Calculations on the reaction O-InMe2* + H2O2 → O-InMe(OMe)* + H2O (oxidant's insertion; following O-H* + InMe3 → O-InMe2* + CH4; the grafted In is bonded to one O and one OH of the surface) on α-cristobalite SiO2(101) with a single-silanol density of 4.9 nm⁻² (1.63 nm² cell) with RPBE//r2SCAN+rVV10 (remark: not checked against measurements; other bonds change too) yield a ΔE from infinitely separated reactants to infinitely separated products of -2.59 eV, a ΔE (separated reactants → adsorbed products, before desorption) of -2.82 eV and a ΔE for desorption of the volatile product of 0.23 eV. With HSE06-D3(BJ)//r2SCAN+rVV10, we obtain for the reaction Br* + H* → HBr(g) (recombinative desorption) at the two atoms of one dimer (Ge-Br and Sn-H) on otherwise H-terminated Ge(001)-(2×1) (2.56 nm² cell) (remark: not checked against measurements) a reaction energy to the separated products of 1.94 eV, a ΔEr to the adsorbed product state, prior to desorption of 1.55 eV and an energy cost of desorbing the gaseous product from the surface of 0.40 eV. Calculations on SiH3Cl* → SiH2Cl* + H* on tetragonal MoSi2(112), Si-terminated, 4.0 N(CH3)2 nm⁻² precoverage (1.24 nm² cell) with RPBE//rev-vdW-DF2 (remark: not checked against measurements) yield a ΔE of reaction with adsorbates at infinite separation of 0.07 eV. Calculations on the Si2H6* → 2SiH3* step on Si-terminated Mo3Si(110) + 5.9 I/nm² (1.35 nm² cell) with optB88-vdW//rev-vdW-DF2 (remark: not checked against measurements; it may split as it lands; an adsorbed state may be short-lived) yield a ΔE of reaction with adsorbates at infinite separation of 1.09 eV. Calculations on CHCH(CH)O* dissociation into CHCHO* and CH* on Ir(100) with optB88-vdW//rev-vdW-DF2 (remark: not checked against measurements) yield a ΔE of reaction with adsorbates at infinite separation of -1.19 eV. Calculations on the etch step (*Ge)(*GeH)GeCl2 + Cl2(g) → (*GeH)GeCl3 + *GeCl (Cl2 breaking the Ge-Ge back bond; once the site has reacted with 1 HCl) on Ge(110) with one H on each top Ge atom (1.36 nm² cell) with r2SCAN+rVV10 (remark: not checked against measurements) yield a reaction energy referenced to the separated reactants of -3.54 eV. Calculations on the reaction Al(EtCp)I2* → Al(EtCp)I* + I* on Al-terminated Ni2Al3(10-11) with optB88-vdW//rev-vdW-DF2 (remark: this method puts whole depositions too far uphill; an adsorbate's ring lies on the surface, and has nearly left its metal) yield a ΔE of reaction with adsorbates at infinite separation of -0.22 eV. With r2SCAN+rVV10//rev-vdW-DF2, we obtain for the reaction HCHO* → HCO* + H* on Rh(111) precovered with 1.3 hfac per nm² (1.57 nm² cell, hfac: hexafluoroacetylacetonate) (remark: not checked against measurements; the slab's lower magnetic state isn't used) a ΔE of reaction with adsorbates at infinite separation of -0.51 eV.